Calculations on NaAg₂TcCl₈ (space group P2/m) with r2SCAN+rVV10 yield an Ag 4d partial density of states at the Fermi level per eV per Ag atom of 0.46, a Tc 4d partial density of states at the Fermi level per eV per Tc atom of 0.078 and a Cl 3p partial density of states at the Fermi level per eV per Cl atom of 0.18.
With r2SCAN, we obtain for Sc₈Hf (space group I4/mmm) a Sc 3d partial density of states at the Fermi level per eV per Sc atom of 1.04 and a Hf 5d partial density of states at the Fermi level per eV per Hf atom of 1.25.
With r2SCAN, we obtain for CaMg₆Ga₆ (space group Immm) a Ca 3d partial density of states at the Fermi level per eV per Ca atom of 0.31, a Ga 4s partial density of states at the Fermi level per eV per Ga atom of 0.091 and a Ga 4p partial density of states at the Fermi level per eV per Ga atom of 0.30.
With r2SCAN, we obtain for FrMn₅Se₈ (space group C2/m) a Mn 3d partial density of states at the Fermi level per eV per Mn atom of 0.34 and a Se 4p partial density of states at the Fermi level per eV per Se atom of 0.61.
With r2SCAN, we obtain for Ir2Si3 (space group P63/mmc) an Ir 5d partial density of states at the Fermi level per eV per Ir atom of 0.27 and a Si 3p partial density of states at the Fermi level per eV per Si atom of 0.24.
Calculations on Ca₃Mg₉Pd₂ (space group Immm) with r2SCAN yield a Ca 3d partial density of states at the Fermi level per eV per Ca atom of 0.68 and a Pd 4d partial density of states at the Fermi level per eV per Pd atom of 0.13.
Calculations on Th₃Pt₄ (space group R-3) with r2SCAN yield a Th 6d partial density of states at the Fermi level per eV per Th atom of 0.75, a Th 5f partial density of states at the Fermi level per eV per Th atom of 0.22 and a Pt 5d partial density of states at the Fermi level per eV per Pt atom of 0.12.
With r2SCAN+rVV10, we obtain for Y₃Se (space group P-6m2) an Y 4d partial density of states at the Fermi level per eV per Y atom of 0.77 and a Se 4p partial density of states at the Fermi level per eV per Se atom of 0.055.
With r2SCAN, we obtain for PdPt₂Be₃ (space group P-3m1) a Pd 4d partial density of states at the Fermi level per eV per Pd atom of 0.51 and a Pt 5d partial density of states at the Fermi level per eV per Pt atom of 0.45.
Calculations on Sr₂Pt₃Ga₅ (space group Ibam) with r2SCAN yield a Sr 4d partial density of states at the Fermi level per eV per Sr atom of 0.35, a Pt 5d partial density of states at the Fermi level per eV per Pt atom of 0.21, a Ga 4s partial density of states at the Fermi level per eV per Ga atom of 0.047 and a Ga 4p partial density of states at the Fermi level per eV per Ga atom of 0.33.
Calculations on SrCo₆As₄ (space group P-6m2) with r2SCAN yield a Sr 4d partial density of states at the Fermi level per eV per Sr atom of 0.15, a Co 3d partial density of states at the Fermi level per eV per Co atom of 0.80, an As 4s partial density of states at the Fermi level per eV per As atom of 0.029 and an As 4p partial density of states at the Fermi level per eV per As atom of 0.23.
Calculations on Rb₄KHg₃F₁₂ (space group Im-3m) with r2SCAN yield a Hg 5d partial density of states at the Fermi level per eV per Hg atom of 0.69 and a F 2p partial density of states at the Fermi level per eV per F atom of 0.31.
Calculations on Y₂Fe₁₂P₇ (space group P-6) with r2SCAN yield an Y 4d partial density of states at the Fermi level per eV per Y atom of 0.25, a Fe 3d partial density of states at the Fermi level per eV per Fe atom of 0.61 and a P 3p partial density of states at the Fermi level per eV per P atom of 0.088.
With r2SCAN+rVV10, we obtain for BaPtBi (space group Imma) a Ba 5d partial density of states at the Fermi level per eV per Ba atom of 0.23, a Pt 5d partial density of states at the Fermi level per eV per Pt atom of 0.24, a Bi 6s partial density of states at the Fermi level per eV per Bi atom of 0.024 and a Bi 6p partial density of states at the Fermi level per eV per Bi atom of 0.65.
With r2SCAN, we obtain for V7Cr (space group I4/mmm) a V 3d partial density of states at the Fermi level per eV per V atom of 1.33 and a Cr 3d partial density of states at the Fermi level per eV per Cr atom of 1.14.
Calculations on BaCuAuSn2 (space group I-4m2) with r2SCAN yield a Ba 5d partial density of states at the Fermi level per eV per Ba atom of 0.43, a Cu 3d partial density of states at the Fermi level per eV per Cu atom of 0.11, an Au 5d partial density of states at the Fermi level per eV per Au atom of 0.094, a Sn 5s partial density of states at the Fermi level per eV per Sn atom of 0.045 and a Sn 5p partial density of states at the Fermi level per eV per Sn atom of 0.45.
Calculations on TiCu₅Ga₂ (space group P4/mmm) with r2SCAN yield a Ti 3d partial density of states at the Fermi level per eV per Ti atom of 1.62, a Cu 3d partial density of states at the Fermi level per eV per Cu atom of 0.11, a Ga 4s partial density of states at the Fermi level per eV per Ga atom of 0.027 and a Ga 4p partial density of states at the Fermi level per eV per Ga atom of 0.23.
Calculations on Sr8NiRh2 (space group P-1) with r2SCAN yield a Sr 4d partial density of states at the Fermi level per eV per Sr atom of 0.48, a Ni 3d partial density of states at the Fermi level per eV per Ni atom of 0.14 and a Rh 4d partial density of states at the Fermi level per eV per Rh atom of 0.42.
With r2SCAN, we obtain for Co₃Ge (space group P6₃/mmc) a Co 3d partial density of states at the Fermi level per eV per Co atom of 0.96, a Ge 4s partial density of states at the Fermi level per eV per Ge atom of 0.081 and a Ge 4p partial density of states at the Fermi level per eV per Ge atom of 0.24.
With r2SCAN, we obtain for YPd₂Zn₃ (space group P6/mmm) an Y 4d partial density of states at the Fermi level per eV per Y atom of 1.19, a Pd 4d partial density of states at the Fermi level per eV per Pd atom of 0.16 and a Zn 3d partial density of states at the Fermi level per eV per Zn atom of 0.012.
Calculations on Sr₁₆Ti₈O₃₁ (space group P-1) with r2SCAN+U yield a Sr 4d partial density of states at the Fermi level per eV per Sr atom of 0.002, a Ti 3d partial density of states at the Fermi level per eV per Ti atom of 0.096 and an O 2p partial density of states at the Fermi level per eV per O atom of 0.002.
Calculations on Hf₃NbB₄ (space group Amm2) with r2SCAN yield a Hf 5d partial density of states at the Fermi level per eV per Hf atom of 0.65, a Nb 4d partial density of states at the Fermi level per eV per Nb atom of 0.58 and a B 2p partial density of states at the Fermi level per eV per B atom of 0.087.
Calculations on LaPtZn (space group P-6m2) with r2SCAN yield a La 5d partial density of states at the Fermi level per eV per La atom of 0.93, a La 4f partial density of states at the Fermi level per eV per La atom of 0.11, a Pt 5d partial density of states at the Fermi level per eV per Pt atom of 0.18 and a Zn 3d partial density of states at the Fermi level per eV per Zn atom of 0.007.
With r2SCAN, we obtain for Y₂Cu₄GaAl₃ (space group P-4m2) an Y 4d partial density of states at the Fermi level per eV per Y atom of 0.91, a Cu 3d partial density of states at the Fermi level per eV per Cu atom of 0.11, a Ga 4s partial density of states at the Fermi level per eV per Ga atom of 0.023, a Ga 4p partial density of states at the Fermi level per eV per Ga atom of 0.30 and an Al 3p partial density of states at the Fermi level per eV per Al atom of 0.48.